Q: What does r²SCAN give for cleavage through a sheet of interstitial H in the (110) plane of InP (space group F-43m) (2.03 H per nm² or 1 per 2 primitive cells of the plane, neutral cell, cut between atomic planes 2.09 Å apart, with In and P outermost on both sides) (remark: not checked against measurements)?
A: The change in relaxed work of separation per H atom (bulk-to-surface segregation energy, negative if embrittling) is -1.42 eV, the relative change in relaxed cleavage energy compared with the pristine crystal is -32.1 % and the energy per unit cross-sectional area to cleave into two relaxed surfaces is 0.976 J m-2.

Q: What does r2SCAN ΔSCF on r2SCAN+rVV10 geometries give for a surface Co atom (bonded to 9 Co, and to Cl of the adsorbate; 0.1 Å above the adsorbate-free surface's top heavy atom; one of 10 alike) beside reacted GeCl4 (split into Ge (on Co) and 4 × Cl (on Co)) on bare Co(0001) surface (coverage 1.19 × 10¹⁴ cm⁻²) (remark: its lab check passed, but had no case like this; other products may be lower; about the mean of a spin-split line)?
A: The ΔEB(Co 2p3/2) relative to the substrate line is -0.13 eV, the initial-state part of BE(Co 2p3/2) − BE(substrate Co 2p3/2) is -0.13 eV and the final-state term of ΔEB(Co 2p3/2) relative to the substrate peak is 0.00 eV.

Task: estimate the RPBE//rev-vdW-DF2 result for the reaction TiCpCl3* → Ti(cyclo[CCHCHCHCH])Cl3* + H* on Al-terminated Al3Ti(110) precovered with 8.6 Cl per nm² (slab area 1.4 × 10⁻¹⁴ cm² per cell) (remark: the surface itself rearranges; the layer rearranges into a higher form than its reference, and a lower one may exist; may include a further rebuilding of the surface; the layer is metastable).
Answer: ETS − E(gas-phase reactant) 3.74 eV

Task: estimate the rev-vdW-DF2 result for the band of the O-H stretch of OH bonded to Hf (the 3rd highest in wavenumber of 3 such; one mode per cell) at the reacting site before the step Hf-O-H* + GaMe3 → Hf-O-GaMe2* + CH4 (earlier: HfCl4 binds at O-H and loses Cl as HCl, then H2O replaces the grafted group's Cl with OH, releasing HCl (three times)) on hydroxylated (101) face of α-cristobalite SiO2 with 4.9 OH nm⁻² present as single silanols (computational cell 1.6 nm² in area) (remark: not checked against measurements).
Answer: out-of-plane IR intensity per cell 18 km/mol

Task: estimate the RPBE result for S hopping along the coincidence-site interface of Ir(111) with Si-terminated cubic 3C-SiC(111) (near-coincidence 4:3 cell, rotated through 30°, SiC layer under 1.9% and 1.9% in-plane strain) (remark: the same calculation in r2SCAN missed its lab check; an idealized interface).
Answer: segregation energy referenced to the solute's lowest-energy site in bulk Ir (negative values favor segregation) -1.08 eV

Task: estimate the r²SCAN result for Cu diffusion along the Σ5 twist grain boundary on the (001) plane of fcc Ir (remark: this method missed its lab check).
Answer: segregation energy referenced to the solute's lowest-energy site in bulk Ir (negative values favor segregation) -0.27 eV

Q: What does PBE0-D3(BJ)/SMD//B3LYP-D4 give for aq. HO2⁻ oxidation of SiF3-Ge(GeH3)3 (Si-Ge bond, cluster model for SiGe) (with 3 extra water molecules treated explicitly, 1 mol L⁻¹ etchant, oxidation via a multistep mechanism) (remark: this method missed its lab check; no saddle was found, so a constrained structure stands in for it)?
A: The free energy of the Si–O bond-forming transition state TS1 relative to the isolated reactants at 25 °C is 28.4 kJ/mol.

Task: estimate the rev-vdW-DF2 result for an ordered monolayer of the phosphonic acid C4H11O3P (R-PO(OH)2 → RPO3H* + H*, R = butyl, H* on a surface anion) on bare tetragonal SrTiO3(001), TiO2-ended (molecules packed at 3.3 per nm², 1 to a cell) (remark: this kind of calculation missed its lab check; such changes were mostly too negative).
Answer: surface-dipole contribution to the work function change on coating (vacuum-level step, no band bending) -0.89 eV

Task: estimate the HSE result for a silicon-for-zinc substitution in MgZnO2 (space group #26) (ordered alloy, elemental reference states for all atomic chemical potentials) (remark: not checked against measurements).
Answer: formation energy ΔEf with the Fermi level at the center of the bandgap -4.00 eV, lowest-formation-energy charge state at midgap 2 e and E_form at the VBM (q = +2) -7.87 eV

Task: estimate the HISS result for H interstitial near the Al2O3–Ge(001) interface (2.2 Å into the Ge from interface 2, the lower (001) face of Ge against Al2O3, bonded to 1 O at charge +1, bonded to 1 Ge at charge -1) (remark: one site in one model; one charge is only metastable; its depth differs with its charge; the same calculation in HSE06 missed its lab check).
Answer: (+1/0) charge transition level above the Ge VBM 1.93 eV and (+1/-1) charge transition level above the Ge VBM 1.22 eV

Q: What does G0W0@ωB97X-D3(BJ)//ωB97X-D3(BJ) give for gaseous Ir(PMe3) (name: (trimethylphosphine)iridium) (remark: not checked against measurements)?
A: The electron binding energy of occupied level 13, numbered downward from the highest with degenerate levels taken together is 22.5 eV and the electron binding energy of occupied level 14, numbered downward from the highest with degenerate levels taken together is 24.4 eV.

Q: What does RPBE on r2SCAN geometries give for Li solute in zirconium carbide (space group #225) (chemical potentials bounded by the elemental phases or spontaneous vacancy formation, competing compounds not considered) (remark: the same calculation in r2SCAN missed its lab check)?
A: The equilibrium activation energy Q for diffusion via Zr vacancies in the Zr-rich limit, measured from its lowest-energy site is 9.89 eV and the activation energy for Zr-vacancy-mediated diffusion at equilibrium under C-rich conditions, referenced to the most stable site is 8.14 eV.

Task: estimate the LAK ΔSCF on r2SCAN geometries result for an O atom (neighbours In at 2.12 Å (which has 6 O), In at 2.19 Å (5 O), In at 2.23 Å (6 O), In at 2.23 Å (5 O); 2.9 Å from the defect) at an O vacancy holding one H (charge +1; as H on metal; the missing O was bonded to 3 In; nearest metals In at 2.0 Å, In at 2.0 Å, In at 2.2 Å, Zn at 3.3 Å and In at 3.6 Å) in amorphous indium-zinc oxide (5:1 In:Zn) (remark: not checked against measurements; a learned potential made the glass; without the cell's charged background, about 0.2 eV higher per unit of positive charge).
Answer: ΔBE(O 1s) relative to the O mean in the defect-free film 0.23 eV

Task: estimate the PBEsol on r2SCAN geometries result for vacancy-mediated titanium diffusion in ScAl (space group #221) (Sc-site substitutional–vacancy pair, vacancy also on the Sc site) (remark: not checked against measurements).
Answer: solute–vacancy binding enthalpy at 0 K (positive when the pair is bound) 0.13 eV

Q: What does r²SCAN give for the (100) surface of BaTiO3 (space group P4mm) (tetragonal perovskite structure, 15.9 Å slab, relaxed in the 1×1 cell, cut between atomic planes 1.99 Å apart, with Ti and O outermost on one side and Ba and O on the other, on the side cut with Ba and O outermost, for the O atom 1.90 Å below the outermost atom) (remark: in r2SCAN the structure is unstable, or nearly so, even before it's strained; may depend on the slab's thickness)?
A: The outward relaxation relative to the bulk-terminated position is 0.04 Å, the magnitude of the lateral shift from the unrelaxed bulk position is 0.02 Å, the Bader charge is -1.29 e and the minimum O-Ti distance is 1.858 Å.

Task: estimate the optB88-vdW//rev-vdW-DF2 result for the reaction SiCl2OCH3* → SiClOCH3* + Cl* on Si-terminated HfSi(210) (axes b < c < a) (remark: not checked against measurements).
Answer: reaction energy relative to isolated adsorbed species, without coadsorbate interactions -0.17 eV

Q: What does optB88-vdW//rev-vdW-DF2 give for the reaction MoH2Cp2* → MoH2(Cp)* + (Cp)* on Mo(110) precovered with 10.3 CO per nm² (slab area 1.75 × 10⁻¹⁴ cm² per cell) (remark: the same calculation in rev-vdW-DF2 missed its lab check on clean surfaces' barriers; an adsorbate's ring lies on the surface, and has nearly left its metal; an adsorbed state may be short-lived; the saddle has no imaginary mode on a rigid slab)?
A: The activation energy (Ea) relative to the adsorbed reactant state is 0.54 eV.

Q: What does r²SCAN give for substitutional Hf on the W site in amorphous W64B20N16 (arithmetic mean over sites) (remark: a learned potential made the glass)?
A: The electrons lost by Hf according to Bader charge analysis is 1.58 e, the Bader region volume of the Hf atom is 11.8 Å³, the on-site magnetic moment of Hf is 0 μB and the shortest Hf–X distance (X = any atom) is 2.14 Å.

Task: estimate the PW6B95-D3(BJ)//ωB97X-D3(BJ) result for the reactant adduct in the vapor-phase protolysis step PtF6 + CH3SH → Pt(CH3S)F5 + HF (on the triplet surface) (remark: not checked against measurements; strong spin-orbit coupling is left out).
Answer: enthalpy relative to the separated reactants at 298 K -193.7 kJ/mol

Q: What does rev-vdW-DF2//r2SCAN+rVV10 give for the ligand transfer F* + B(CH3)3 → CH3* + BF(CH3)2, which hands CH3 to a top Ga atom (originally bonded to 5 F) on fivefold site of GaF3(01-12) (periodic surface cell, 2.01 nm² in area) (remark: not checked against measurements)?
A: The energy of the most stable bound state found, relative to the separated reactants is -1.35 eV and the ΔE_reaction, most strongly bound state found to noninteracting products is 1.18 eV.

Task: estimate the RPBE on r2SCAN geometries result for vacancy-mediated osmium diffusion in molybdenum mononitride (space group #62) (on the Mo site, paired with a V_Mo, axes b < c < a) (remark: the same calculation in r2SCAN missed its lab check; the perfect host can distort, which makes this less sure).
Answer: extrinsic diffusion activation energy (fixed vacancy concentration) 2.53 eV

Q: What does harmonic transition-state theory on r2SCAN+rVV10//rev-vdW-DF2 give for the dissociation of adsorbed CH3OH into CH2OH* and H* on Ru(0001) carrying 0.6 p-cymene per nm² (1.59 nm² cell, cymene: p-cymene) (remark: the same calculation in rev-vdW-DF2 missed its lab check on clean surfaces' barriers)?
A: The log10(k1/s⁻¹), forward step, T = 200 °C is 6.5, the log10(k1/s⁻¹), forward step, T = 300 °C is 7.5, the log10(k1/s⁻¹), forward step, T = 400 °C is 8.2 and the log10 of the reverse rate constant in s⁻¹ at 300 °C, per site at unit coverages is 4.4.

Task: estimate the LAK ΔSCF on r2SCAN geometries result for an O atom (neighbours Ga at 1.83 Å (which has 4 O), Ga at 1.85 Å (4 O), In at 2.27 Å (6 O); H at 2.21 Å; 2.22 Å from the defect) at interstitial H (charge -1; as H on metal; nearest metals Ga at 1.5 Å, Ga at 2.5 Å, Ga at 2.7 Å, In at 2.9 Å and In at 3.2 Å) in In-Ga-Zn oxide (amorphous, 2:3:1 metal atomic ratio) (remark: not checked against measurements; a learned potential made the glass; usually not the lowest form at this charge; without the cell's charged background, about 0.2 eV higher per unit of positive charge).
Answer: ΔBE(O 1s) relative to the O mean in the defect-free film -0.10 eV

Q: What does r2SCAN+rVV10 give for the removal of one surface atom as NH3(g) on β-Si3N4(0001) with 6.0 OH and 6.0 NH per nm², after adsorbing 2.7 HCl per nm² (1.50 nm² cell) (remark: not checked against measurements; a rebuilt layer, which a real surface needn't reach; an upper bound; the starting surface has a lower form)?
A: The removal energy at the easiest site found, with any ligands taken from the surface is 1.24 eV.

Q: What does r2SCAN on HSE06 geometries give for a palladium-for-hafnium substitution in monoclinic hafnia (space group #14) (Q = +2, S = 1, ~C1)?
A: The net unpaired spin on all hafnium atoms combined is -0.06 electrons, the net unpaired spin on all oxygen atoms combined is 1.94 electrons and the net unpaired spin on all palladium atoms combined is 0.12 electrons.

Q: What does HSE give for an aluminum-for-silicon substitution complexed with a phosphorus-for-silicon substitution in zircon-type hafnium silicate (charge -1, spin 1/2, about C1 symmetry, nucleus: Si with 4 O at 1.62 to 1.63 Å, 5.5 Å from the atom with the most spin) (remark: this charge is never the stable one; the isotropic part lacks core polarization)?
A: The isotropic hyperfine constant a(²⁹Si) is -1.66 MHz and the ²⁹Si anisotropic HFCC A_aniso (A∥ = A_iso + 2A_aniso) is -0.21 MHz.

Task: estimate the r2SCAN+rVV10//rev-vdW-DF2 result for adsorbed SiH4 on tetragonal WSi2(112) (Si termination, 18.5 W/nm² preadsorbed) (slab area 1.24 × 10⁻¹⁴ cm² per cell) (remark: the same calculation in rev-vdW-DF2 missed its lab check on clean surfaces; an adsorbed state may be short-lived; it may split as it lands; the layer is metastable).
Answer: E_ads (negative if bound) -3.08 eV

Q: What does ωB97M-V with measured sublimation enthalpies give for Pt(CH2CHCH2)2 (g) + 6 (CH3)2NNH2 (g) = Pt (s) + 6 CH3NCH2 (g) + 6 HCN (g) + 11 H2 (g) (remark: this method missed its lab check)?
A: The reaction enthalpy ΔH at T = 298 K is 6.65 eV.

Task: estimate the r2SCAN+rVV10//rev-vdW-DF2 result for the reaction Si2H6* → 2 SiH3* on Si-terminated IrSi(011) (axes b < a < c) precovered with 5.1 F per nm² (slab area 1.57 × 10⁻¹⁴ cm² per cell) (remark: not checked against measurements; an adsorbed state may be short-lived; it may split as it lands).
Answer: reaction energy relative to isolated adsorbed species, without coadsorbate interactions -2.94 eV

Q: What does GGA-PBEsol give for the band of the rock of CH3 bonded to N (the 2nd highest in wavenumber of 3 such; 3 modes per cell) at the reacting site after the step O-H* + Hf(NMe2)4 → O-Hf(NMe2)3* + HNMe2 on Si0.5Ge0.5(100) with OH on the Si atom and H on the Ge atom of every dimer, alternating sides along the row (computational cell 1.2 nm² in area) (remark: not checked against measurements; one random arrangement of the alloy; the product may have lower forms)?
A: The out-of-plane IR intensity per cell is 2.1 km/mol.

Q: What does PBEsol on HSE06 geometries give for an O vacancy (charge +2; 3.0 Å into the amorphous Al2O3 from the interface; nearest its centre are O at 1.7 Å, Al at 2.1 Å and Al at 2.3 Å) in a stack of a-ZrO2/a-Al2O3 stack (remark: atoms' shifts narrowly missed their lab check; one small model of the interface; includes a wider rearrangement of the stack)?
A: The defect-induced initial-state O 1s core-level shift for one atom 2.6 Å from the defect center is 0.65 eV, the defect-induced initial-state Al 2p core-level shift for one atom 2.7 Å from the defect center is 0.10 eV, the defect-induced initial-state O 1s core-level shift for one atom 2.7 Å from the defect center is 0.73 eV, the defect-induced initial-state O 1s binding-energy shift for one atom 2.8 Å from the defect center (3rd highest value among 3 site types at that distance) is 0.15 eV, the defect-induced ΔEB(O 1s) (initial state, one atom 2.8 Å from the defect center, 2nd highest of 3 distinct values there) is 0.62 eV and the defect-induced O 1s XPS binding energy shift in the initial-state approximation for the one atom of the highest-valued of 3 types located 2.8 Å from the center of the defect is 0.77 eV.

Q: What does r²SCAN give for interstitial chlorine in cubic lanthana (remark: the guest may have taken a host atom's site)?
A: The distance between Cl and its nearest neighbor La in the -1 charge state is 2.62 Å.